DFT results

Crystal & System & Functional & Remark & Activation barrier from the adsorbed state [eV] \\
\hline
amorphous Si3N4 with 4.3 NH2 and 4.3 NH per nm² & reaction N-H* + Hf(NMe2)4 → N-Hf(NMe2)3* + HNMe2 (first ligand exchange), surface cell area 1.16 nm² & r2SCAN+rVV10 & this method missed its lab check on barriers; a more strongly bound state lies off this path; its edge-sharing tetrahedra may be unusually reactive; one patch of a glass that a learned potential made & 0.40 \\